Calculated properties

With r2SCAN meta-GGA, we obtain for Mn₄Co₈Ge₃P [I4/mmm, tetragonal] a crystal density of 8.62 g/cm^3, a signed distance to the hull of all other phases (positive above) of 22 meV atom⁻¹, a cohesive energy of 4.41 eV/atom and a density of states at the Fermi level of 0.25 per eV per atom.
Calculations on FrNdCdPo2Te [Cmcm] with r2SCAN+rVV10 yield a crystal density of 7.08 g/cm^3 and a signed distance to the hull of all other phases (positive above) of -5 meV atom⁻¹.
Calculations on ZrTiWS7 [Pmma] with r2SCAN+rVV10 yield a crystal density of 3.79 g/cm^3, a signed distance to the hull of all other phases (positive above) of 232 meV atom⁻¹, a cohesive energy of 5.16 eV/atom and a density of states at the Fermi level of 0.02 per eV per atom.
Calculations on SrCd₂Sb₂ (strontium cadmium antimonide) [P3̄m1, trigonal] with r2SCAN+rVV10 yield a crystal density of 6.11 g/cm^3, a signed distance to the hull of all other phases (positive above) of -60 meV atom⁻¹ and a cohesive energy of 2.68 eV/atom.
Calculations on SrMoFe intermetallic [P4/nmm, tetragonal] with r2SCAN meta-GGA yield a crystal density of 5.04 g/cm^3, a signed distance to the hull of all other phases (positive above) of 460 meV atom⁻¹, a cohesive energy of 3.57 eV/atom and a density of states at the Fermi level of 0.75 per eV per atom.
In experiments on P4O6 (P21/m), the density is 2130 kg/m³ (298 K) and the cohesive energy is 4393.7 kJ/mol (enthalpy of atomisation at 298.15 K). Calculations on tetraphosphorus hexaoxide [I4̄, tetragonal] with r2SCAN+rVV10 yield a crystal density of 2.21 g/cm^3 and a cohesive energy of 4.74 eV/atom.
With r2SCAN+rVV10, we obtain for OsSb₂O₇ [P2₁/c, monoclinic] a crystal density of 8.11 g/cm^3 and a cohesive energy of 4.79 eV/atom.
Calculations on Y₃RuO₇ (yttrium ruthenium oxide) [C222₁, orthorhombic] with r2SCAN meta-GGA yield a crystal density of 5.61 g/cm^3, a signed distance to the hull of all other phases (positive above) of -9 meV atom⁻¹ and a cohesive energy of 6.55 eV/atom.
With r2SCAN+U, we obtain for Mn₂Zr₅O₁₂ (manganese zirconium oxide) [P1̄, triclinic] a crystal density of 5.48 g/cm^3 and a signed distance to the hull of all other phases (positive above) of 34 meV atom⁻¹.
Calculations on baddeleyite-type scandium oxyfluoride with r2SCAN meta-GGA yield a crystal density of 3.88 g/cm^3, a signed distance to the hull of all other phases (positive above) of -28 meV atom⁻¹ and a cohesive energy of 6.64 eV/atom.
With r2SCAN+rVV10, we obtain for tantalum triselenide [P2₁/m, monoclinic] (without spin polarization) a crystal density of 7.94 g/cm^3, a cohesive energy of 4.87 eV/atom and a density of states at the Fermi level of 0.151 per eV per atom.
With r2SCAN+U, we obtain for ZrV₂O₅ (zirconium vanadium oxide) [P2₁/c, monoclinic] a crystal density of 5.25 g/cm^3 and a signed distance to the hull of all other phases (positive above) of 46 meV atom⁻¹.
With r2SCAN meta-GGA, we obtain for TaCo₃Ru₄ intermetallic [P6̄m2, hexagonal] a crystal density of 12.05 g/cm^3, a signed distance to the hull of all other phases (positive above) of 170 meV atom⁻¹, a cohesive energy of 5.88 eV/atom and a density of states at the Fermi level of 0.82 per eV per atom.
Calculations on Sr₄CaSi₂ (strontium calcium silicide) [C2/m, monoclinic] with r2SCAN meta-GGA yield a crystal density of 2.99 g/cm^3, a cohesive energy of 3.06 eV/atom and a density of states at the Fermi level of 0.364 per eV per atom.
Calculations on Pt3C [C2/m] with r2SCAN meta-GGA yield a crystal density of 17.53 g/cm^3, a signed distance to the hull of all other phases (positive above) of 63 meV atom⁻¹, a cohesive energy of 6.10 eV/atom and a density of states at the Fermi level of 1.29 per eV per atom.
Calculations on Sn₂PO₄ [P3̄, trigonal] with r2SCAN+rVV10 yield a crystal density of 3.83 g/cm^3, a signed distance to the hull of all other phases (positive above) of 139 meV atom⁻¹, a cohesive energy of 4.87 eV/atom and a density of states at the Fermi level of 0.06 per eV per atom.
With r2SCAN+U, we obtain for Cu₂VO₃ (copper vanadium oxide) [P1̄, triclinic] a crystal density of 5.56 g/cm^3 and a signed distance to the hull of all other phases (positive above) of 38 meV atom⁻¹.
Calculations on CoNi2Zn [Fm-3m] with r2SCAN meta-GGA yield a crystal density of 8.86 g/cm^3, a signed distance to the hull of all other phases (positive above) of 83 meV atom⁻¹, a cohesive energy of 3.93 eV/atom and a density of states at the Fermi level of 0.68 per eV per atom.
Calculations on YHg₂ intermetallic [P6/mmm, hexagonal] with r2SCAN meta-GGA yield a crystal density of 11.38 g/cm^3, a signed distance to the hull of all other phases (positive above) of 8 meV atom⁻¹, a cohesive energy of 2.18 eV/atom and a density of states at the Fermi level of 0.52 per eV per atom.
With r2SCAN meta-GGA, we obtain for Sc2Fe3Rh [R-3m] a crystal density of 6.53 g/cm^3, a signed distance to the hull of all other phases (positive above) of 48 meV atom⁻¹, a cohesive energy of 4.98 eV/atom and a density of states at the Fermi level of 0.41 per eV per atom.
With r2SCAN meta-GGA, we obtain for Li2Pd5Te [I4/mmm] a crystal density of 9.28 g/cm^3, a signed distance to the hull of all other phases (positive above) of 23 meV atom⁻¹, a cohesive energy of 3.69 eV/atom and a density of states at the Fermi level of 0.28 per eV per atom.
With r2SCAN meta-GGA, we obtain for Y₂RuO₆ (yttrium ruthenium oxide) [P2/c, monoclinic] a crystal density of 5.62 g/cm^3, a signed distance to the hull of all other phases (positive above) of 33 meV atom⁻¹ and a cohesive energy of 6.11 eV/atom.
With r2SCAN meta-GGA, we obtain for NbC₆ (niobium carbide) [R3̄m, rhombohedral] a crystal density of 4.38 g/cm^3, a signed distance to the hull of all other phases (positive above) of 553 meV atom⁻¹, a cohesive energy of 7.08 eV/atom and a density of states at the Fermi level of 0.16 per eV per atom.
With r2SCAN meta-GGA, we obtain for AgMg2F6 [C2/m] a crystal density of 4.11 g/cm^3, a signed distance to the hull of all other phases (positive above) of 63 meV atom⁻¹ and a cohesive energy of 4.22 eV/atom.
Experimentally, ThC (Fm-3m) has a cohesive energy of 1435 kJ/mol (heats of formation). Experimentally, ThC (cubic, Fm-3m) has a density of 10.6 g/cm³ (298 K). Calculations on ThC [P63/mmc] with r2SCAN meta-GGA yield a crystal density of 10.88 g/cm^3, a cohesive energy of 7.12 eV/atom and a density of states at the Fermi level of 0.475 per eV per atom.
With r2SCAN meta-GGA, we obtain for MnGa₂ intermetallic [P4/mmm, tetragonal] a crystal density of 6.71 g/cm^3, a cohesive energy of 3.13 eV/atom and a density of states at the Fermi level of 0.378 per eV per atom.
With r2SCAN meta-GGA, we obtain for CuGa₂Si₂N₅ [Cc, monoclinic] a crystal density of 5.26 g/cm^3, a signed distance to the hull of all other phases (positive above) of 105 meV atom⁻¹ and a cohesive energy of 5.04 eV/atom.
In the lab, CuTe (Pmmn) shows a cohesive energy of 578 kJ/mol (heats of formation). In the lab, CuTe (orthorhombic, Pmmn) shows a density of 7.09 g/cm³ (298 K). With r2SCAN+rVV10, we obtain for CuTe [C2/m] (no spin) a crystal density of 6.93 g/cm^3, a cohesive energy of 3.39 eV/atom and a density of states at the Fermi level of 0.348 per eV per atom.
With r2SCAN+rVV10, we obtain for BiMnRhSe₄ (bismuth manganese rhodium selenide) [P2₁/m, monoclinic] a crystal density of 6.69 g/cm^3, a signed distance to the hull of all other phases (positive above) of 122 meV atom⁻¹ and a cohesive energy of 3.73 eV/atom.
With r2SCAN+U, we obtain for Mg7Mn5V4O16 [P4mm] a crystal density of 4.67 g/cm^3 and a signed distance to the hull of all other phases (positive above) of 52 meV atom⁻¹.
Calculations on Cu₂SnO₅ (copper tin oxide) [P1, triclinic] with r2SCAN+rVV10 yield a crystal density of 5.89 g/cm^3, a signed distance to the hull of all other phases (positive above) of 123 meV atom⁻¹, a cohesive energy of 4.28 eV/atom and a density of states at the Fermi level of 0.14 per eV per atom.
With r2SCAN+rVV10, we obtain for Al₂HfSe₅ (aluminum hafnium selenide) [P3m1, trigonal] a crystal density of 5.45 g/cm^3, a signed distance to the hull of all other phases (positive above) of 19 meV atom⁻¹ and a cohesive energy of 4.64 eV/atom.